Simulation summary

Task: estimate the r2SCAN meta-GGA result for ordered Sb-for-Cu substitution (1 per 16 Cu sites) in Cu [Fm-3m] (neutral Cu15Sb cell of space group Im-3m, uniaxial tension along [110], other stress components relaxed).
Answer: strain energy at 1% tensile strain 0.5 meV atom⁻¹, strain energy at 2.5% tensile strain 2.5 meV atom⁻¹, strain energy at 5% tensile strain 8.3 meV atom⁻¹, strain energy at 6.2% tensile strain 11.8 meV atom⁻¹, strain energy at 7.5% tensile strain 15.3 meV atom⁻¹ and strain energy at 8.1% tensile strain 17.1 meV atom⁻¹